{"formula": "α-cristobalite SiO2(101) with a single-silanol density of 4.9 nm⁻²", "case": "band of the bend of OH bonded to Si (mixed with the Si-O stretch of OH bonded to Si; motion of the slab's own bonds; the lower in wavenumber of 2 such; 4 modes per cell) at the reacting site after the step O-H* + MoOCl4 → O-MoOCl3* + HCl, 1.6 nm² cell", "xc": "DFT-PBEsol", "remark": "such values missed their lab check in r2SCAN+rVV10; the product may have lower forms", "harmonic vibrational frequency (intensity-weighted average) [1/cm]": 876}
{"formula": "(-111) facet of monoclinic HfO2 hydroxylated to 2.3 terminal and 2.3 bridging OH sites per nm²", "case": "band of the Hf-O stretch of OH bonded to Hf (3 modes per cell), 1.3 nm² cell", "xc": "r2SCAN+rVV10", "remark": "such values missed their lab check in r2SCAN+rVV10", "harmonic vibrational frequency (intensity-weighted average) [1/cm]": 542}
{"formula": "Si(111), with one OH on each top Si atom", "case": "band of the antisymmetric Si-O stretch of O bonded to two Si (one mode per cell) at the reacting site after the step O-H* + SiMe3(NMe2) → O-SiMe3* + HNMe2, 1.2 nm² cell", "xc": "DFT-PBEsol", "remark": "an idealized termination; the product may have lower forms", "band position (harmonic approximation) [1/cm]": 1064}
{"formula": "4H-silicon carbide", "case": "defect pair of antisite Si on the C sublattice and Si-site Ti, 4H polytype, charge +3, Cs symmetry, local vibrational mode: the 6th highest of 6, mostly of atoms other than the defect's Si, in a phonon gap", "xc": "DFT-r2SCAN", "remark": "its lab check passed, but had no case like this; the ground state's spin is unsure", "harmonic wavenumber ν̃ [1/cm]": 647}
{"formula": "wurtzite gallium nitride", "case": "defect pair of Ga-site B and a N vacancy, charge +1, C3v symmetry, local vibrational mode: the highest of 5, 2-fold degenerate", "xc": "HSE06 at r2SCAN's lattice", "harmonic wavenumber ν̃ [1/cm]": 948}
{"formula": "2H-tungsten diselenide", "case": "defect pair of Se-site Cl and Se-site O, 2H polytype, at the measured lattice, charge +1, C3v symmetry, local vibrational mode: the 2nd highest of 4, 2-fold degenerate", "xc": "RPBE", "harmonic wavenumber ν̃ [1/cm]": 487}
{"formula": "ZnTe", "sg": "F-43m", "case": "N on Te's site next to a vacancy of Te, charge +1, Cs symmetry, local vibrational mode: the 4th highest of 6 found about its light atoms, mostly of atoms other than the defect's N", "xc": "DFT-r2SCAN", "remark": "the structure may be metastable in r2SCAN; further local modes may be missing", "harmonic wavenumber ν̃ [1/cm]": 240}
{"formula": "monoclinic zirconia", "case": "defect pair of Zr-site Hf and Zr-site Si, charge 0, C1 symmetry, local vibrational mode: the 3rd highest of 3", "xc": "DFT-r2SCAN", "remark": "its lab check passed, but had no case like this; the structure may be metastable in r2SCAN; may lie within the host's longitudinal optical band", "harmonic wavenumber ν̃ [1/cm]": 835, "harmonic frequency with the defect's ²⁸Si replaced by ³⁰Si [1/cm]": 825}
{"formula": "H2S/zb-ZnS(110) (one molecule per top-layer Zn, 1/3 dissociated into SH and H)", "case": "band of the less bonded S-H stretch of hydrogen-bonded SH2 bonded to Zn (one mode per cell), 1.2 nm² cell", "xc": "rev-vdW-DF2", "band position (harmonic approximation) [1/cm]": 2334}
{"formula": "bare Ge(001)-2×1", "case": "gain peak (mostly the Ge-H stretch of GeH bonded to three Ge) in the infrared difference spectrum (after less before, reacting groups only, field normal to the surface, 20 cm-1 line width) of the step PH3(g) → PH2* + H* (at the two atoms of one dimer (bare Ge and bare Ge)), 2.6 nm² cell", "xc": "r2SCAN+rVV10", "remark": "the product may have lower forms", "band position (harmonic approximation) [1/cm]": 2054}
{"formula": "amorphous InGaZnO4 with 6.9 OH per nm²", "case": "band of the Ti-O stretch of OH bonded to Ga and Ti (mixed with the Ga-O stretch of O bonded to Ga and Ti; one mode per cell) at the reacting site after the step O-H* + TiCl4 → O-TiCl3* + HCl, 1.2 nm² cell", "xc": "rev-vdW-DF2", "remark": "such values missed their lab check in r2SCAN+rVV10; one small patch, and a learned potential made the glass; the product may have lower forms", "band position (harmonic approximation) [1/cm]": 478}
{"formula": "β-Si3N4(0001) surface terminated with 6.0 NH2 and 6.0 NH per nm²", "case": "band of the Hf-N stretch of NH2 bonded to Hf (mixed with the rock of NH2 bonded to Hf and Si; one mode per cell) at the reacting site after the step N-HfCl3* + NH3 → N-HfCl2(NH2)* + HCl (earlier: HfCl4 binds at N-H and loses Cl as HCl), 1.5 nm² cell", "xc": "rev-vdW-DF2", "remark": "such values missed their lab check in r2SCAN+rVV10; the product may have lower forms; less sure, as it couples to atoms that were held", "band position (harmonic approximation) [1/cm]": 490}
{"formula": "bare Mo(110)", "case": "band of the up-and-down vibration of H bonded to three Mo (mixed with the in-plane vibration of H bonded to three Mo; one mode per cell) at the reacting site before the step NMe2* + H* → HNMe2 (earlier: HNMe2 dissociates at a bond to H), 1.1 nm² cell", "xc": "r2SCAN+rVV10", "remark": "such values missed their lab check in r2SCAN+rVV10", "band position (harmonic approximation) [1/cm]": 1213, "harmonic frequency with H replaced by D [1/cm]": 858}
{"formula": "Ru(0001) with no preadsorbed species", "case": "band of the C-C stretch of CH bonded to two C and two Ru (mixed with the Ru-C stretch of C bonded to two C and four Ru; bend of CH bonded to two C and two Ru; the lower in wavenumber of 2 such; one mode per cell) at the reacting site after the step RuCp2 → C10H9Ru* + H* (RuCp2 dissociates at a C-H bond of a ring), 1.0 nm² cell", "xc": "r2SCAN+rVV10", "remark": "such values missed their lab check in r2SCAN+rVV10; the product may have lower forms", "band position (harmonic approximation) [1/cm]": 940}
{"formula": "hydroxylated α-Al2O3(0001), with 15.3 bridging OH per nm²", "case": "band of the bend of OH bonded to two Al (the highest in wavenumber of 4 such; one mode per cell) at the reacting site after the step O-H* + Si(nPr)Cl3 → O-Si(nPr)Cl2* + HCl, 1.4 nm² cell", "xc": "DFT-PBEsol", "remark": "such values missed their lab check in r2SCAN+rVV10; the product may have lower forms", "band position (harmonic approximation) [1/cm]": 1085}